Simulation summary

Compound	Space group	Functional	Result	lab value
ordered Sn0.125Ge0.875Te	R3m, No. 160	r2SCAN+rVV10	mass density 6.13 g/cm^3; ΔE vs. competing phases 30 meV per atom; cohesion energy 3.31 eV/atom	-
Cu3CoLa4	Pmm2, No. 25	r2SCAN+rVV10	mass density 7.04 g/cm^3; ΔE vs. competing phases 56 meV per atom; cohesion energy 4.36 eV/atom; density of states at the Fermi level 0.77 per eV per atom	-
Hf4TiC5	I4/m	r²SCAN	mass density 11.31 g/cm^3; ΔE vs. competing phases 35 meV per atom; cohesion energy 7.88 eV/atom; density of states at the Fermi level 0.12 per eV per atom	-
Cu4BaO4	P4/nbm, No. 125	r²SCAN	mass density 5.68 g/cm^3; ΔE vs. competing phases 66 meV per atom; cohesion energy 4.33 eV/atom; density of states at the Fermi level 0.41 per eV per atom	-
DyNb2Ga4	I4/mmm	r²SCAN	mass density 8.31 g/cm^3; ΔE vs. competing phases 22 meV per atom; density of states at the Fermi level 0.37 per eV per atom	-
In8CuY2	P4/mmm, No. 123	r²SCAN	mass density 7.41 g/cm^3; ΔE vs. competing phases 19 meV per atom; cohesion energy 3.23 eV/atom; density of states at the Fermi level 0.34 per eV per atom	-
CuNdS2	P21/c, No. 14	r2SCAN+rVV10	mass density 5.75 g/cm^3; ΔE vs. competing phases -37 meV per atom	-
La2B4O9	P-1, No. 2	r²SCAN	mass density 4.99 g/cm^3; ΔE vs. competing phases 8 meV per atom; cohesion energy 6.94 eV/atom	-
RuHf7BaO16	P1, No. 1	r²SCAN	mass density 9.20 g/cm^3; ΔE vs. competing phases 154 meV per atom; cohesion energy 7.32 eV/atom	-
CaGa2Ge2O8	C2/c	r²SCAN	mass density 4.03 g/cm^3; ΔE vs. competing phases 61 meV per atom; cohesion energy 5.10 eV/atom	-
CsAsBr4	P21/c, No. 14	r2SCAN+rVV10	mass density 4.11 g/cm^3; ΔE vs. competing phases 74 meV per atom; cohesion energy 2.63 eV/atom	-
MgGa5	P-62m	r²SCAN	mass density 5.67 g/cm^3; ΔE vs. competing phases 148 meV per atom; cohesion energy 2.58 eV/atom; density of states at the Fermi level 0.37 per eV per atom	-
ScZr2Sb	P42/mmc	r²SCAN	mass density 6.53 g/cm^3; ΔE vs. competing phases 149 meV per atom; cohesion energy 4.97 eV/atom; density of states at the Fermi level 0.95 per eV per atom	-
Ni27GeSi26	Pm-3m, No. 221	r²SCAN	mass density 6.66 g/cm^3; cohesion energy 4.87 eV/atom; density of states at the Fermi level 0.211 per eV per atom	-
Cu3Au-type Pt3Mn	-	r²SCAN	mass density 17.80 g/cm^3; ΔE vs. competing phases -41 meV per atom; cohesion energy 5.58 eV/atom; density of states at the Fermi level 0.72 per eV per atom	-
Cs2SiCl6	Fm-3m, No. 225	r2SCAN+rVV10	mass density 3.28 g/cm^3; ΔE vs. competing phases -15 meV per atom; cohesion energy 3.47 eV/atom	-
Sc7AgB24O48	C2, No. 5	PBE0	mass density 2.59 g/cm^3; ΔE vs. competing phases 49 meV per atom	-
YSb15O24	Pm	r²SCAN	mass density 5.28 g/cm^3; ΔE vs. competing phases 62 meV per atom; cohesion energy 4.27 eV/atom	-
AlFeMn2	Imm2, No. 44	r²SCAN	mass density 6.18 g/cm^3; ΔE vs. competing phases 25 meV per atom; cohesion energy 3.84 eV/atom; density of states at the Fermi level 0.42 per eV per atom	-
Ga4ZnIr5	P4/mmm, No. 123	r²SCAN	mass density 15.76 g/cm^3; ΔE vs. competing phases 13 meV per atom; cohesion energy 5.28 eV/atom; density of states at the Fermi level 0.15 per eV per atom	-
Ba3WO6	Fm-3m	r2SCAN+rVV10	mass density 6.70 g/cm^3; ΔE vs. competing phases 118 meV per atom; cohesion energy 6.11 eV/atom	-
BiMg2O4	C2/m	r²SCAN	mass density 5.93 g/cm^3; ΔE vs. competing phases 135 meV per atom; cohesion energy 4.48 eV/atom	-
CdPtCa	Pnma, No. 62	r2SCAN+rVV10	mass density 8.86 g/cm^3; ΔE vs. competing phases -20 meV per atom; cohesion energy 3.99 eV/atom; density of states at the Fermi level 0.34 per eV per atom	-
BiRbSiS4	P21/c, No. 14	r²SCAN	mass density 3.92 g/cm^3; ΔE vs. competing phases -24 meV per atom; cohesion energy 3.72 eV/atom	BiRbSiS4 (monoclinic): density 4.015 g/cm³ (153 K, X-ray density)